Calculated properties

orthorhombic SrMgZn2 (Amm2) by DFT-HSE06 -> DOS near EF (about ±0.2 eV) 0.426 states/eV per atom, avg. Fermi velocity vF 6.962 10⁵ m/s
LaCo2Ge2 (I4/mmm) by rev-vdW-DF2 -> DOS near EF (about ±0.2 eV) 0.884 states/eV per atom
monoclinic In4Sn (C2/m) by AM05 -> DOS near EF (about ±0.2 eV) 0.433 states/eV per atom
tetragonal Cu3BS4 (I-42m) by DFT-r2SCAN -> DOS near EF (about ±0.2 eV) 0.607 states/eV per atom
tetragonal RhCu2In (P4/mmm) by DFT-HSE06 -> DOS near EF (about ±0.2 eV) 0.187 states/eV per atom, avg. Fermi velocity vF 7.944 10⁵ m/s, arithmetic mean of the Voigt and Reuss shear moduli 62.35 GPa, Young's modulus (Voigt–Reuss–Hill average) 163.6 GPa, single-crystal elastic constant C11 206.5 GPa, single-crystal elastic constant C12 146.3 GPa
tetragonal RhSn2 (I4/mcm) by DFT-r2SCAN -> DOS near EF (about ±0.2 eV) 0.367 states/eV per atom, ħω_p (directional average) 5.060 eV, in-plane Drude plasma frequency 5.418 eV, intraband plasma energy for polarisation parallel to the c axis 4.254 eV, bulk resistivity × MFP, directional mean 15.07 10⁻¹⁶ Ω m², ρ0λ within the basal plane 13.54 10⁻¹⁶ Ω m²
tetragonal SrAuIn2Ge (I4mm), +1% uniaxial strain along [110], other dimensions held by DFT-PBEsol -> DOS near EF (about ±0.2 eV) 0.268 states/eV per atom, strain energy per atom 0.722 meV per atom, axial stress under uniaxial loading (tensile positive) 0.927 GPa
hexagonal SnSTe (P63mc), +1% uniaxial strain along [1-100] by r²SCAN+rVV10 -> DOS near EF (about ±0.2 eV) 0.188 states/eV per atom
HfAlC2 (P4/mmm) by SCAN -> DOS near EF (about ±0.2 eV) 0.576 states/eV per atom, avg. Fermi velocity vF 4.643 10⁵ m/s
ZrTiSi2 (Amm2) by DFT-r2SCAN -> DOS near EF (about ±0.2 eV) 0.309 states/eV per atom, avg. Fermi velocity vF 3.920 10⁵ m/s, ħω_p (directional average) 3.197 eV, bulk resistivity × MFP, directional mean 24.42 10⁻¹⁶ Ω m², ΔE (vs. Pmn21 phase) 23.15 meV per atom
Cr6N (P-31m) by DFT-r2SCAN -> DOS near EF (about ±0.2 eV) 1.079 states/eV per atom
tetragonal ScPdCuGe2 (I-4m2), -1.2% biaxial strain in the (001) plane by optB86b-vdW -> DOS near EF (about ±0.2 eV) 0.378 states/eV per atom, strain energy per atom 2.071 meV per atom, average in-plane stress (σxx + σyy)/2 (tensile > 0) -1.733 GPa